Calculated properties

CaSe<sub>3</sub> in Pc, monoclinic by rev-vdW-DF2 (remark: doubtful: it includes the strain energy of another functional's geometry) -> ΔE<sub>f</sub> -0.95 eV atom⁻¹
ZrPdAg in P4/nmm, tetragonal by r2SCAN+SOC -> ΔE<sub>f</sub> -0.39 eV atom⁻¹